Simulation summary

[r2SCAN molecular dynamics] α-Al2O3(0001) fluorinated with 15.3 bridging F per nm², recoil ejection of AlF3 from the surface, single trajectory, E_recoil = 6.572 eV, AlF3 with its bridging ligands kicked collectively along the outward normal, 3 Al–O + 3 F–Al bonds to the surface, Al depth 0.84 Å below the top atom, cell area 1.37 nm², 0 K (remark: may be off, as the trajectory didn't conserve energy well): maximum retarding force on the recoiling AlF3 fragment = 6.98 eV/Å, Δz(AlF3) at peak force = 0.450 Å, angle between the AlF3 velocity and the surface normal at the moment of escape = 1 deg, lateral kinetic energy of AlF3 as it clears the surface = 0.00 eV, rotation-vibration kinetic energy of the AlF3 fragment as it breaks free of the surface = 0.57 eV, total kinetic energy of the slab atoms at the moment the AlF3 comes clear = 0.79 eV